Simulation summary

When melt-quenched amorphous (ZrO$_{2}$)$_{0.34}$(HfO$_{2}$)$_{0.33}$(TiO$_{2}$)$_{0.33}$ is calculated with DFT (r2SCAN) (remark: a learned potential made the glass), the DC dielectric constant is 22.4.

We ran DFT (r2SCAN) on melt-quenched amorphous (SiO$_{2}$)$_{0.974}$(P$_{2}$O$_{5}$)$_{0.026}$ (remark: a learned potential made the glass) and found that its DC dielectric constant is 3.82.

We ran DFT (r2SCAN) on melt-quenched amorphous Ge$_{45}$As$_{17}$Se$_{38}$ (remark: a learned potential made the glass) and found that its DC dielectric constant is 18.1.

We ran DFT (r2SCAN) on melt-quenched amorphous (GeO$_{2}$)$_{0.565}$(SiO$_{2}$)$_{0.305}$(B$_{2}$O$_{3}$)$_{0.13}$ (remark: a learned potential made the glass) and found that its DC dielectric constant is 4.85.